Calculated properties

Formula & Space group & Method & ΔE$_{hull}$ [meV atom⁻¹] & Cohesive energy per atom [eV/atom] & ρ [g/cm^3] & Formation energy E$_{f}$ calculated with spin–orbit coupling (SOC) [eV/atom] \\
\hline
SrSb$_{2}$O$_{4}$ & C2/m & r²SCAN+rVV10 & 6 & 4.76 & 5.22 & -2.047 \\
Sr$_{3}$IrO$_{6}$ & P2$_{1}$/c & r2SCAN & 14 & 5.25 & 6.23 & -2.300 \\